Simulation summary

dissociation of adsorbed SiH2I2 into adsorbed SiH2I and adsorbed I on the Si-terminated (021) surface of C49-TiSi2 (indexed with a < c < b)
functional: rev-vdW-DF2
remark: it probably has a faster way to split; the saddle is mainly another motion than the bond's breaking; further bonds break past the saddle
breaking I-Si bond distance at the TS: 2.48 Å
imaginary frequency of the transition state (magnitude, rigid slab): 31 cm-1
net Bader charge on the adsorbate in the activated complex: -0.10 e
ΔE_ZPE‡ for the forward reaction: -0.04 eV

tricarbonyl(2,3-dimethylbutadiene)ruthenium adsorbed on 4H-SiC(0001), with one OH on each top Si atom, non-dissociative adsorption, θ = 1.02 nm⁻²
functional: rev-vdW-DF2//r2SCAN+rVV10
remark: not checked against measurements; an idealized termination
ΔE_ads (negative means binding): -0.51 eV

ruthenium–rhenium neutral-atom pair in isolation, putative electronic ground state
functional: scalar-relativistic r2SCAN
highest occupied orbital eigenvalue ε_H at 0.35 Å: -2.58 eV
highest occupied orbital eigenvalue ε_H at 0.4 Å: -3.73 eV
highest occupied orbital eigenvalue ε_H at 0.45 Å: -3.89 eV
highest occupied orbital eigenvalue ε_H at 0.5 Å: -3.73 eV
highest occupied orbital eigenvalue ε_H at 0.6 Å: -2.74 eV
highest occupied orbital eigenvalue ε_H at 0.7 Å: -4.33 eV

oxygen vacancy near the a-ZrO2/a-Al2O3 interface, depth 3.1 Å from interface 2 into amorphous ZrO2, site bonded to 2 Zr, E_F at VBM(a-ZrO2), relative to gas-phase O2 molecules
functional: HISS
remark: one site in one model; not checked against measurements
formation energy of the defect with charge q = +1: 1.89 eV

hydroxylated monoclinic ZrO2(-111), with 4.5 bridging OH per nm², bis(ethylcyclopentadienyl)ruthenium adsorbed on a full inhibitor layer of acetylacetone (enol) (bound by Hacac + OH* → C5H7O2* + H2O; 3.0 per nm²), 1.33 nm² cell, gas at 10 Pa
functional: transition-state theory on r2SCAN+rVV10
remark: not checked against measurements; with estimated vibrations
log10 θ_eq of the intact molecule at 250 °C, neglecting reactions: -8.4

Br–H bond scission of HBr* to Br* + H* over the Al termination of Al3Ta(110)
functional: harmonic transition-state theory on optB88-vdW//rev-vdW-DF2
remark: the same calculation in rev-vdW-DF2 missed its lab check on barriers; a lower minimum than the products' lies just after the saddle
log10 k_b (s⁻¹ per site, unit coverages) at 300 °C: 0.7

aqueous [Zn(NH3)4]²⁺ ion, singlet, tetrahedral structure
functional: ωB97M-V/SMD//B3LYP-D4 with no outer waters
Zn–N(ammine) Wiberg bond order: 0.18

bare a-InGaZnO4 surface, surface Zn atom (bonded to 3 O, and to Cl of the adsorbate; 1.7 Å below the adsorbate-free surface's top heavy atom) beside intact adsorbed Si2Cl6, surface coverage 0.86 nm⁻²
functional: r2SCAN ΔSCF on r2SCAN+rVV10 geometries
remark: its lab check passed, but had no case like this; one small patch, and a learned potential made the glass; at best metastable, as a reacted form is lower
ΔE_B(Zn 2p3/2) relative to the substrate line: 0.48 eV
initial-state contribution to the substrate-referenced zinc 2p3/2 binding-energy shift: 0.46 eV
final-state term of ΔE_B(Zn 2p3/2) relative to the substrate peak: 0.02 eV

gas-phase ion-pair formation e⁻ + TiCl3(NEt2) → TiCl2(NEt2)⁺ (rearranged) + Cl⁻ + e⁻
functional: ωB97M-V//ωB97X-D3(BJ)
remark: not checked against measurements
thermochemical onset at 0 K: 7.84 eV

the gas-phase reaction SiI4 → SiI3 + I
functional: a collision-limit estimate on ωB97M-V//PBE0-D3(BJ)
remark: not checked against measurements
log10(k∞,max/s⁻¹) at 200 °C: -11.2
log10(k∞,max/s⁻¹) at 300 °C: -6.2
log10(k∞,max/s⁻¹) at 400 °C: -2.6

the gas-phase reaction HfI4 + SiF(OSiH3)3 → HfFI3 + SiI(OSiH3)3, second reactant: a molecular model of a fluoride; surface modeled: silica
functional: transition-state theory with Eckart tunneling on ωB97M-V//ωB97X-D3(BJ)
remark: not checked against measurements; another of the model's groups binds in the highest saddle, which may lie too low
log10(k_∞/cm³ molecule⁻¹ s⁻¹) at 100 °C: -23.3
log10(k_∞/cm³ molecule⁻¹ s⁻¹) at 200 °C: -21.8
log10(k_∞/cm³ molecule⁻¹ s⁻¹) at 300 °C: -20.9
log10(k_∞/cm³ molecule⁻¹ s⁻¹) at 400 °C: -20.2

Fe(acac)3 adsorbed on α-cristobalite SiO2(101) with 4.9 single silanols per nm², non-dissociative adsorption, θ = 0.61 nm⁻²
functional: RPBE-D3//r2SCAN+rVV10
remark: the same calculation in r2SCAN+rVV10 missed its lab check
ΔE_ads (negative means binding): -1.37 eV

CH3F* → CH3* + F* on the Al-terminated RuAl(100) surface
functional: r2SCAN+rVV10//rev-vdW-DF2
remark: the same calculation in rev-vdW-DF2 missed its lab check; a structure isn't fully relaxed
E_TS − E_IS, with the adsorbed reactant as initial state: 0.40 eV
transition-state energy relative to the gas-phase reactant: 0.03 eV

a-GaZnO (Ga:Zn = 1:5), Zn atom (neighbours O at 1.89, 1.91, 1.99 and 2.05 Å; nearest metal Zn at 2.85 Å; 6.27 Å from the defect) at an O vacancy holding one H (charge 0; as H on metal; the missing O was bonded to 1 Ga and 3 Zn; nearest metals Ga at 1.7 Å, Zn at 2.2 Å, Zn at 2.3 Å, Zn at 2.7 Å and Zn at 3.3 Å)
functional: DFT (r2SCAN)
remark: not checked against measurements; a learned potential made the glass; it may ionize in a larger cell; the isotropic part lacks core polarization; this form is never the stable one in HSE06
⁶⁷Zn isotropic hf coupling: 14.1 MHz
⁶⁷Zn hyperfine tensor eigenvalue closest to zero: 13.1 MHz
principal ⁶⁷Zn HFCC (middle in magnitude): 13.5 MHz
largest-magnitude principal component of the zinc-67 hyperfine interaction: 15.7 MHz

process HfClBr3(g) + e⁻ → HfClBr2(g) + Br⁺(g) + 2e⁻
functional: PBE0-D3(BJ)//ωB97X-D3(BJ)
remark: not checked against measurements
thermochemical onset at 0 K: 16.26 eV

gas-phase silylation reaction SiHCl3 + SiH2Cl2 → SiHCl2SiHCl2 + HCl
functional: r2SCAN-D4//ωB97X-D3(BJ)
remark: not checked against measurements
enthalpy change of the reaction at 298 K: 99.1 kJ mol⁻¹

[001] symmetric tilt GB Σ13(510) of fcc-Rh
functional: DFT (r2SCAN)
remark: not checked against measurements
W_sep: 3.97 J m-2

perovskite (SrTiO3)_4 containing 1 Sr-site La and 1 Ti-site Al, lowest arrangement found, (111) film at +2% biaxial strain, space group P1, pseudocubic axes a ≤ b ≤ c, single domain at 0 K and fixed strain
functional: DFT (LDA)
remark: the same calculation in r2SCAN+rVV10 missed its lab check; functionals disagree on how polar it is; for one orientation of the dopants; the cell is polar, so this may be a frozen ferroelectric's response; r2SCAN+rVV10 missed a lab check of how strain shifts anatase's soft mode; omits the quantum motion that keeps real SrTiO3 non-polar
through-thickness polarization induced by a 1 MV/cm field (polarity with the stronger response): 11.55 μC/cm²
energy stored per unit volume at a through-thickness field of 1 MV/cm of the softer polarity: 4.92 J/cm³

aqueous [Co(C3H6NO2)(H2O)4]⁺, octahedral, quartet, ligand bound by 1 amine N and 1 carboxyl O; ligand, in any protonation state: β-alaninate
functional: ωB97M-V/SMD//B3LYP-D4 with no outer waters
WBI(Co–O_carboxyl): 0.21
Wiberg index of the cobalt–amine nitrogen bond: 0.23
WBI for the Co–O_water bond: 0.14

m-HfO2, O interstitial, spin-1/2 center with charge +1 and roughly C1 symmetry
functional: r2SCAN on HSE06 geometries
total spin population on the Hf atoms: -0.02 electrons
total spin population on the O atoms: 1.02 electrons

the gas-phase reaction BH2N(CH3)2 → BN(CH3)2 + H2
functional: r2SCAN-D4//PBE0-D3(BJ)
remark: the same calculation in ωB97M-V missed its lab check on main-group barriers
enthalpy of activation at 298 K for a single step: 367.2 kJ mol⁻¹

wurtzite ZnO (P63mc), F on O's site next to a vacancy of Zn, charge +1, spin 1, about Cs symmetry, nucleus: O with 4 Zn at 1.95 to 1.98 Å, 3.02 Å from the atom with the most spin, mean of 2 alike
functional: hybrid DFT (HSE06)
p-projected spin magnetization within the atom's PAW sphere: 0.029 electrons

PH2 adsorbed on Ir(111)
functional: r2SCAN+rVV10//rev-vdW-DF2
remark: the same calculation in rev-vdW-DF2 missed its lab check
E_f (vs. PH3(g), H2(g)): -2.50 eV

substrate-free (-201) film of beta-Ga2O3 (C2/m) made up of 6 cationic layers, indexed using lattice parameters 12.2, 3.0 and 5.8 Å, 2×1 simulation cell, 2 HF per 45 Å² added to each of the two surfaces
functional: one-shot HSE06 on r2SCAN+rVV10 orbitals and geometries
remark: not checked against measurements
γ_surf (mean of both faces, relative to the crystal and free HF at 0 K): -0.2 J m-2
energy relative to the bulk β (C2/m) phase and free HF at 0 K: -45.2 meV per cation
average adsorption energy E_ads per HF molecule, referenced to the clean slab (negative if favourable): -1.595 eV